zirconium selenide Zr3Se (I-4, tetragonal), (110) face, 7.8 Å thick layer by r2SCAN meta-GGA → specific surface energy 1.47 J/m²
(111) Ni surface, 6.0 Å thick layer by DFT (PBEsol) → specific surface energy 2.30 J/m²; vs measured: Ni (Fm-3m): mean surface energy 1.81 J/m² (at the melting point)
La2PdAl6 (P-3m1), (10-10) surface, 10.5 Å film by HSE06 hybrid DFT (remark: doubtful: it includes the strain energy of another functional's geometry) → specific surface energy 0.96 J/m²
Zr-Rh-Pd-Al compound ZrRhPdAl (I-4m2, tetragonal), (100) face, 4.1 Å thick layer by PET-OMat-S (machine-learned potential) → specific surface energy 1.44 J/m²
(11-20) NiSiP2 surface (P3m1, trigonal), 3.4 Å thick layer by DFT-LDA (remark: doubtful: it includes the strain energy of another functional's geometry) → specific surface energy 1.13 J/m²
scandium tin oxide ScSnO2 (R-3m, rhombohedral), (11-20) face, 8.0 Å thick layer by HSE06 hybrid DFT (remark: doubtful: it includes the strain energy of another functional's geometry) → specific surface energy 1.02 J/m²
(11-20) Ga2Al2BAs5 surface (R3m, rhombohedral), 3.9 Å thick layer by DFT (PBEsol) → specific surface energy 0.52 J/m²
Ti3Co2Cu3 (P-62m), (10-10) surface, 11.2 Å film by HSE06 hybrid DFT (remark: doubtful: it includes the strain energy of another functional's geometry) → specific surface energy 2.75 J/m²
AgAlSe2 (R-3m), (10-10) surface, 6.4 Å film by HSE06 hybrid DFT (remark: doubtful: it includes the strain energy of another functional's geometry) → specific surface energy 0.20 J/m²
Nb4VGa3 (I4/mcm), (100) surface, 10.1 Å film by HISS (remark: doubtful: it includes the strain energy of another functional's geometry) → specific surface energy 2.94 J/m²
CoAl (P213), (001) surface, 9.1 Å film by DFT (PBEsol) → specific surface energy 2.35 J/m²
(11-20) HfNbCSn surface (P63mc, hexagonal), 8.1 Å thick layer by mBEEF (remark: doubtful: it includes the strain energy of another functional's geometry) → specific surface energy 1.88 J/m²
La2PtSn2 (C2/m), (010) surface, 7.0 Å film by PET-OMAD-S (machine-learned potential) → specific surface energy 1.03 J/m²
cesium manganese tin telluride Cs2MnSnTe4 (Fddd, orthorhombic), (001) face, 19.0 Å thick layer by r2SCAN meta-GGA (remark: doubtful: it includes the strain energy of another functional's geometry) → specific surface energy 0.09 J/m²
Hf-Ir-Co-Al compound HfIrCoAl (F-43m, cubic), (110) face, 8.7 Å thick layer by HSE06 hybrid DFT (remark: doubtful: it includes the strain energy of another functional's geometry) → specific surface energy 2.33 J/m²
yttrium zinc silicide Y3Zn2Si4 (C2/m, monoclinic), (001) face, 15.7 Å thick layer by optB88-vdW (remark: doubtful: it includes the strain energy of another functional's geometry) → specific surface energy 1.23 J/m²
Ca-Sc-In compound CaSc2In3 (P4/mmm, tetragonal), (110) face, 10.1 Å thick layer by HSE06 hybrid DFT (remark: doubtful: it includes the strain energy of another functional's geometry) → specific surface energy 0.80 J/m²
barium iodide BaI4 (P-1, triclinic), (100) face, 23.0 Å thick layer by DFT (PBEsol) → specific surface energy 0.15 J/m²
niobium gallium germanide Nb4GaGe (P4/mcc, tetragonal), (101) face, 6.0 Å thick layer by r2SCAN meta-GGA → specific surface energy 2.24 J/m²
hafnium cobalt germanide HfCo4Ge6 (I-42m, tetragonal), (001) face, 12.8 Å thick layer by MACE-MPA-0 (machine-learned potential) → specific surface energy 1.31 J/m²
(010) InGa3N3As surface (Cm, monoclinic), 3.5 Å thick layer by HISS (remark: doubtful: it includes the strain energy of another functional's geometry) → specific surface energy 0.27 J/m²
Sr-Ag-Zn compound Sr5AgZn4 (P4/mmm, tetragonal), (101) face, 3.7 Å thick layer by HSE06 hybrid DFT (remark: doubtful: it includes the strain energy of another functional's geometry) → specific surface energy 0.66 J/m²
NiBi4 (P4/nbm), (101) surface, 9.0 Å film by r2SCAN meta-GGA (remark: doubtful: it includes the strain energy of another functional's geometry) → specific surface energy 0.32 J/m²
Zr-Pt-Ag compound Zr4PtAg (P4/mmm, tetragonal), (101) face, 9.5 Å thick layer by MS-PBEl (remark: doubtful: it includes the strain energy of another functional's geometry) → specific surface energy 1.87 J/m²
SrPd2Al (R-3m), (11-20) surface, 8.7 Å film by optPBE-vdW (remark: doubtful: it includes the strain energy of another functional's geometry) → specific surface energy 1.03 J/m²
SrInP (P4/nmm), (100) surface, 6.4 Å film by r2SCAN meta-GGA → specific surface energy 0.81 J/m²
scandium molybdenum nitride Sc5MoN6 (C2/m, monoclinic), (010) face, 9.3 Å thick layer by HSE06 hybrid DFT (remark: doubtful: it includes the strain energy of another functional's geometry) → specific surface energy 2.62 J/m²
ScBiSe (P4/nmm), (110) surface, 10.8 Å film by TM (remark: doubtful: it includes the strain energy of another functional's geometry) → specific surface energy 0.52 J/m²
yttrium copper arsenide YCu2As2 (P-3m1, trigonal), (11-20) face, 6.0 Å thick layer by r2SCAN+SOC (remark: doubtful: it includes the strain energy of another functional's geometry) → specific surface energy 1.04 J/m²
RuAs3 (P-1), (001) surface, 19.3 Å film by r2SCAN meta-GGA → specific surface energy 1.27 J/m²
scandium tungsten bismuth oxide Sc2WBiO8 (Cmmm, orthorhombic), (010) face, 3.4 Å thick layer by MACE-MPA-0 (machine-learned potential) → specific surface energy 0.91 J/m²
LaAgSeTe (R-3m), (11-20) surface, 9.5 Å film by HSE06 hybrid DFT → specific surface energy 0.41 J/m²